First-principles data

crystal & space group & method & cell volume per atom [Å3/atom] \\
\hline
orthorhombic Zr3Ir2PdGaAl2 & Amm2 & PBEsol & 17.0 \\